rhombohedral AcP (R$\bar{3}$m, No. 166) by the study of doping limits (r2SCAN, against HSE06's band edges) → p-type doping limit above the valence-band top 0.19 eV, n-type doping limit below the conduction-band bottom -1.50 eV
trigonal Zn$_{8}$Hf$_{9}$N$_{18}$ (P3m1, No. 156) by r²SCAN → volume 12.4 Å³/atom
monoclinic CuAg$_{3}$Zn$_{2}$ (C2/m, No. 12) by r²SCAN → net magnetic moment 0.00 μB/atom
(100)-oriented monoclinic Ra$_{2}$Zr$_{6}$N$_{9}$ surface (P2$_{1}$/c, No. 14) by r²SCAN → surface energy 0.29 J/m2
TlLa16In14IrO48 (P-1) by r2SCANh → calculated band gap 2.55 eV
Ba6AgS5 (P-3m1), (01-12) surface by PBEsol → surface energy 0.50 J/m2
(100)-oriented tetragonal LiBaCuSiTe$_{4}$ surface (I$\bar{4}$, No. 82) by r²SCAN → surface energy 0.25 J/m2
A15 Ta3Au (Pm-3n) by r²SCAN → density 17.37 g/cm³, cohesive energy 6.88 eV/atom, states at Fermi level 1.474 per eV per atom